[ωB97X-D3(BJ)] ligand redistribution RhF₆(g) + SiH(CH₃)₃(g) → RhHF₅(g) + SiF(CH₃)₃(g) (remark: a species has a lower, rearranged form): ΔS_rxn at 298 K and 1 bar = 42.4 J/(mol K), zero-point energy difference (products minus reactants) = -3.3 kJ mol⁻¹
[ωB97X-D3(BJ)] abstraction Zn(C₂H₅)₂(g) + CH₃(g) → Zn(C₂H₄)(C₂H₅)(g) + CH₄(g): ΔS_rxn at 298 K and 1 bar = -6.5 J/(mol K), zero-point energy difference (products minus reactants) = 2.3 kJ mol⁻¹
[ωB97X-D3(BJ)] Sn(CH₃)₃(OH) + H₂O → Sn(CH₃)₂(OH)₂ + CH₄ (gas-phase protonolysis): ΔS_rxn at 298 K and 1 bar = -15.1 J/(mol K), zero-point energy difference (products minus reactants) = 2.5 kJ mol⁻¹
[ωB97X-D3(BJ)] gas-phase insertion reaction of SiF₂ with ScBr₃ giving Sc(SiBrF₂)Br₂ (remark: a species has a lower isomer; the bond is only partly broken in the product): ΔS_rxn at 298 K and 1 bar = -156.4 J/(mol K), zero-point energy difference (products minus reactants) = 5.8 kJ mol⁻¹
[ωB97X-D3(BJ)] the gas-phase ligand exchange TaH2Cl3 + BH3 → TaH3Cl2 + BH2Cl: ΔS_rxn at 298 K and 1 bar = 21.9 J/(mol K), zero-point energy difference (products minus reactants) = -1.2 kJ mol⁻¹
[ωB97X-D3(BJ)] GaH₂F + H₂ → GaH₃ + HF (gas-phase protonolysis): ΔS_rxn at 298 K and 1 bar = 8.3 J/(mol K), zero-point energy difference (products minus reactants) = 7.7 kJ mol⁻¹
[ωB97X-D3(BJ)] the gas-phase ligand exchange SiBr4 + TiCl4 → SiBr3Cl + TiBrCl3: ΔS_rxn at 298 K and 1 bar = 23.0 J/(mol K), zero-point energy difference (products minus reactants) = 0.3 kJ mol⁻¹
[ωB97X-D3(BJ)] the gas-phase ligand exchange Mo((CH3)3CN)2Cl2 + BH3 → MoH((CH3)3CN)2Cl + BH2Cl: ΔS_rxn at 298 K and 1 bar = 22.9 J/(mol K), zero-point energy difference (products minus reactants) = 2.2 kJ mol⁻¹